Crystal  System  Method  Theoretical HOMO–LUMO gap of the thin slab before reaction (including surface states) [eV]  Highest occupied orbital energy E_HOMO of the unreacted slab (vacuum level at zero) [eV]  Lowest unoccupied eigenvalue of the slab prior to the step (E_vac = 0) [eV]  Theoretical E_gap (thin slab, incl. surface states, TS) [eV]  Theoretical HOMO–LUMO gap of the thin slab after reaction (including surface states, any gaseous by-product removed) [eV]  Vacuum-referenced highest occupied level of the reacted slab once any volatile product has desorbed [eV]
α-cristobalite SiO2(101) with 4.9 single silanols per nm²  reaction O-BCl2* + H2 → O-BHCl* + HCl (co-reactant's ligand exchange; following O-H* + BCl3 → O-BCl2* + HCl; the grafted B is bonded to one O of the surface), 1.63 nm² cell  HSE06-D3(BJ)//r²SCAN+rVV10  7.48  -8.95  -1.47  7.29  7.64  -9.07